Computed values

amorphous oxide with a metal composition of In:Ga:Zn = 3:1:2, O atom (bonded to 2 In and 1 Ga; 3.96 Å from the defect) at interstitial H (charge +1; as a hydroxyl; nearest metals Zn at 2.3 Å, Zn at 2.5 Å, Zn at 2.8 Å, Ga at 3.1 Å and Zn at 3.1 Å) | HSE06 on r²SCAN geometries (remark: such values missed their lab check; a learned potential made the glass) | nuclear quadrupole coupling constant C_Q of ¹⁷O 5.02 MHz
ferroelectric orthorhombic HfO2, Fe at an interstitial site | HSE (remark: a lower state may be missing; less sure for a partly filled d or f shell; a charge may not be stable; an unsure finite-size correction; the carriers may be the host's own; the host's gap may be too narrow; this method missed its lab check) | (+5/+4) charge transition level above the VBM 0.11 eV | (+5/+4) charge transition level below the CBM 5.98 eV
amorphous Ga-Zn oxide (Ga:Zn = 1:5), O atom (neighbours Zn at 1.92 Å (which has 4 O), Ga at 1.96 Å (5 O), Zn at 2.05 Å (4 O), Zn at 2.11 Å (4 O)), defect-free, quenched sample 6 | HSE06 ΔSCF on r²SCAN geometries (remark: not checked against measurements; a learned potential made the glass) | O 1s BE shift vs. mean O BE of the defect-free film 0.07 eV
ordinary-density a-SiO2 constructed with a bond-switching algorithm, one Xe atom, at one cell's bottleneck, in a ring of 10 Si and 10 O atoms, centred 2.56 Å from the nearest atom of the undisturbed glass, closest contact Xe to O 2.92 Å | r²SCAN+rVV10 (remark: not checked against measurements; the glass is a bond-switching model) | bottleneck energy of the easiest permeation path through the glass, relative to the permeant in vacuum 1.29 eV | activation energy for diffusion, from the most stable site to the top of the easiest path through the glass 1.56 eV | zero-point contribution to the permeation barrier 0.01 eV
solid Os(tmeda)(acac)2, molecular crystal, space group P-1, Z = 2 in the primitive cell, hypothetical structure based on the Ru analogue | r²SCAN+rVV10//rev-vdW-DF2 (remark: the same calculation in rev-vdW-DF2 missed its lab check on differences between like compounds) | magnitude of the static lattice energy (vibrations neglected) 142.9 kJ mol⁻¹ | latent heat of sublimation at 298 K, estimated by subtracting 2RT from the static energy 137.9 kJ mol⁻¹
atomic Cl on Al3Ta(110), Al termination, precovered by 17.2 Al per nm², in-plane cell area 1.4 nm² | rev-vdW-DF2 (remark: this method missed its lab check on clean surfaces) | adsorption energy (negative values indicate binding) -3.73 eV | change in adsorption energy relative to the clean surface (positive = weaker binding) 0.16 eV
Si in Fd-3m, Ge interstitial at the 90° Shockley partial dislocation, Burgers vector 1/6⟨112⟩, line along ⟨110⟩, glide plane (111), core structure: glide set, with the double-period reconstruction, one defect per 15.4 Å of line | r²SCAN (remark: this method missed its lab check; the core shifts or is rebuilt, so it depends on the defects' spacing) | binding energy to the dislocation (positive = attractive) at a Fermi level 0.07 eV above the VBM 1.73 eV | binding energy to the dislocation (positive = attractive) at a Fermi level 0.59 eV above the VBM 2.26 eV
gas-phase dissociation Y(NEtMe)2(OH) → Y(NEtMe)(OH) + NEtMe | ωB97M-V//ωB97X-D3(BJ) (remark: not checked against measurements) | bond dissociation energy at 0 K 3.53 eV
gas-phase abstraction Ir(EtCp)(CO)2 + Cl → Ir(cyclo[C(CH2CH2)CHCHCHCH])(CO)2 + HCl | transition-state theory with Eckart tunneling on PW6B95-D3(BJ)//ωB97X-D3(BJ) (remark: not checked against measurements; the pair may be trapped as a complex) | log10 k at 100 °C (high-pressure limit, k in cm³ molecule⁻¹ s⁻¹) -9.7 | log10 k at 200 °C (high-pressure limit, k in cm³ molecule⁻¹ s⁻¹) -10.0 | log10 k at 300 °C (high-pressure limit, k in cm³ molecule⁻¹ s⁻¹) -10.3 | log10 k at 400 °C (high-pressure limit, k in cm³ molecule⁻¹ s⁻¹) -10.5
hydroxylated monoclinic ZrO2 (-111) facet with 4.5 μ-OH groups per nm², C atom (bonded to H and 2 C, and to Zr of the surface) of intact adsorbed MgCp2, at a coverage of 0.75/nm² | r²SCAN ΔSCF on r²SCAN+rVV10 geometries (remark: not checked against measurements; partly dissociated, with a bond stretched by over 18%; a bond of the surface opens) | C 1s BE shift from Cp2Mg vapor (reference atom: C bonded to H, 2 C and Mg) -1.96 eV | C 1s initial-state shift with respect to C bound to H, 2 C and Mg in the gas-phase MgCp2 molecule -0.56 eV | final-state effect on the C 1s BE shift, referenced to C bonded to H, 2 C and Mg in the gas-phase MgCp2 molecule -1.40 eV
fully strained Al0.25Ga0.75N epilayer on GaN(0001), Al atom (bonded to 3 N at 1.85 to 1.86 Å; 2.0 Å from the defect's centre; 6.1 Å into the Al0.25Ga0.75N from the interface at the N face (000-1) of GaN) at an N vacancy (charge +1; 6.1 Å into the Al0.25Ga0.75N from the interface at the Ga face (0001) of GaN) in a stack | r²SCAN ΔSCF on HSE06 geometries (remark: atoms' shifts narrowly missed their lab check; one small model of the interface; the alloy is an ordered stand-in; the frozen core made Al's shifts 12% off in test molecules) | XPS binding-energy shift of Al 2p from the same atom's defect-free value 0.74 eV
gas–solid reaction WOF4(g) + 3 HCOOH(g) → W(s) + 3 CO2(g) + H2O(g) + 4 HF(g), written per WOF4 molecule | ωB97M-V with measured sublimation enthalpies (remark: this method missed its lab check) | enthalpy of reaction at 298 K 0.98 eV
Cl diffusion along the Σ13 (510)[001] symmetric tilt grain boundary in bcc Mo | r²SCAN (remark: this method missed its lab check) | substitutional Cl energy relative to the most stable Cl site there 0.00 eV | Cl interstitial(cy) energy relative to the Cl ground-state configuration there 0.23 eV
V_O in a-In-Sc-O (In:Sc = 5:1) | HISS (remark: a learned potential made the glass; not checked against measurements) | std. dev. over sites of the lowest single-hop barrier for the vacancy to move, charge +2 0.44 eV
a-In-Zn-O (cation ratio In:Zn = 1:3), Zn atom (bonded to 4 O; 3.54 Å from the defect) at an O vacancy holding one H (charge +1; as H on metal; the missing O was bonded to 1 In and 3 Zn; nearest metals Zn at 2.0 Å, Zn at 2.1 Å, In at 2.4 Å, Zn at 2.8 Å and Zn at 3.4 Å) | r²SCAN (remark: not checked against measurements; a learned potential made the glass; without the cell's charged background, about 0.2 eV higher per unit of positive charge; with the core hole its sign may differ) | initial-state Zn 1s core-level binding energy shift relative to the Zn average in the defect-free film 0.29 eV | Zn 1s binding energy shift in the initial-state approximation, relative to the same atom without the defect 0.16 eV
CuCl2(001) facet, reaction Cu* + Cl* + CH3SH(g) → Cu(SCH3)* + HCl(g) at a top Cu atom (originally bonded to 4 Cl), surface area of 1.67 nm² per cell | r²SCAN+rVV10 (remark: not checked against measurements; a lower magnetic state may exist) | reaction energy ΔE for taking up the ligand -0.27 eV